Calculated properties

* gas-phase abstraction Ru(chd)(CO)3 + H → Ru(cyclo[CH2CHCHCHCHCH])(CO)3 + H2, chd: 1,3-cyclohexadiene: ωB97X-D3(BJ) entropy change from separated reactants to the transition state on the doublet potential energy surface at 298 K and 1 bar -90.5 J/(mol K), zero-point energy of the doublet transition state relative to the separated reactants -6.9 kJ/mol